Computed values

r2SCAN meta-GGA run on LaY3As4 (No. 65), neutral As self-interstitial (As_i), simulation box of 48 atoms finished: greatest distance moved by any host atom = 0.457 Å
HSE03 run on (10-10) GdCuCd surface (No. 189), 12.8 Å thin film (remark: doubtful: it includes the strain energy of another functional's geometry) finished: surface formation energy = 1.28 J/m²
HSE06 hybrid DFT run on Sn2Mo2S7Te (No. 8), Se substituting for S (Se_S) (site 4 of 5), site fraction 1/28 finished: density of states N(E) averaged over approximately EF ± 0.4 eV = 0.243 states/eV per atom
r2SCAN+SOC run on AuCu5 (No. 65) finished: atomic volume = 12.5 Å³/atom
HISS+SOC run on GaAlSb2 (No. 122) finished: calculated electronic band gap = 1.41 eV
MGGAC run on RaIn2P2 (P63/mmc), Ga substituting for In, 1 in 12 finished: calculated widest DOS gap near the Fermi level EF = 0.814 eV, calculated gap between the highest occupied and lowest unoccupied levels = 0.814 eV
SevenNet-l3i5 (machine-learned potential) run on MgHg4Te5 (No. 160) finished: heat of formation = -0.31 eV atom⁻¹
HSE06 hybrid DFT run on Pt6AuSn (No. 123), neutral B at an interstitial site (B_i), 32-atom supercell, elemental reference states (remark: doubtful: it includes the strain energy of another functional's geometry) finished: E_f = -1.17 eV
HSE06 hybrid DFT run on Nb3WAl2C2 (No. 156), B substituting for C (B_C) (next to 6 Nb), site fraction 1/8 finished: substitutional energy = 0.27 eV
DFT (PBEsol) run on LaZn2Al2 (No. 139), neutral La self-interstitial (La_i), 25-atom supercell, elemental reference states finished: E_f = 5.56 eV
r2SCAN meta-GGA run on (110) ZrW2MoN2 surface (No. 99), 4.3 Å thin film finished: workfunction = 3.90 eV
PET-OMat-S (machine-learned potential) run on Rb2CdGe (No. 63), As substituting for Ge (As_Ge), site fraction 1/8 finished: substitutional energy = -0.69 eV
rev-vdW-DF2 run on Zr4Pt4SnGeSi2 (Pm) (remark: doubtful) finished: effective mass of electrons = 1.07 mₑ
MS-PBEl run on (110) ZrTiCoPd surface (No. 99), 8.3 Å thin film finished: density of states N(E) averaged over approximately EF ± 0.2 eV = 0.834 states/eV per atom
HSE06 hybrid DFT run on (001) β-potassium tetrahydroborate surface, 6.5 Å thin film finished: calculated lowest direct bandgap = 6.891 eV
HSE06 hybrid DFT run on In7P2Sb5 (Cm), neutral In vacancy (site 7 of 7), 42-atom cell finished: calculated gap between the highest occupied and lowest unoccupied levels = 0.000 eV